DFT results

formula, case, method, remark, "Zn 1s binding energy shift in the initial-state approximation, relative to the Zn mean in the pristine film [eV]", initial-state Zn 1s core-level shift (CLS) from the same atom's binding energy in the pristine structure [eV]
reduced-density amorphous InGaZnO4 (ρ = 5.53 g cm⁻³), "Zn atom (bonded to 4 O; to 3 O without the defect; 2.54 Å from the defect) at interstitial H (charge -1; as a hydroxyl; nearest metals Zn at 2.5 Å, Zn at 2.5 Å, In at 2.6 Å, Ga at 2.7 Å and Ga at 2.9 Å)", r²SCAN, "not checked against measurements; a learned potential made the glass; metals trap two of the electrons, and in HSE06 such forms are almost never as stable as charge +1; without the cell's charged background, about 0.2 eV higher per unit of positive charge; with the core hole its sign may differ", -0.04, -1.09
"amorphous mixed oxide of indium, gallium and zinc in the atomic proportions 1:1:2", "Zn atom (bonded to 4 O; 3.83 Å from the defect) at interstitial H (charge -1; as a hydroxyl; nearest metals Zn at 2.3 Å, In at 2.5 Å, In at 2.8 Å, Zn at 2.8 Å and Ga at 3.1 Å)", r²SCAN, "not checked against measurements; a learned potential made the glass; it may ionize in a larger cell; metals trap two of the electrons, and in HSE06 such forms are almost never as stable as charge +1; includes a lasting rearrangement of the glass; without the cell's charged background, about 0.2 eV higher per unit of positive charge; with the core hole its sign may differ", -0.23, -0.15